DFT results

According to r2SCAN meta-GGA, monoclinic Bi₃In₆Te₂Se in C2/m, No. 12 has a formation energy of -0.23 eV per atom.
At the DFT (PBEsol) level, tetragonal ordered In₀.₅Ga₀.₅As₀.₅P₀.₅ in P4̄m2, No. 115 shows a formation energy of -0.25 eV per atom.
At the PET-OMat-S (machine-learned potential) level, hexagonal NiNbSi in P6₃mc, No. 186 shows a formation energy of -0.57 eV per atom.
According to rSCAN, trigonal ordered TaMo₀.₅W₀.₅C in P3m1, No. 156 has a formation energy of -0.40 eV per atom.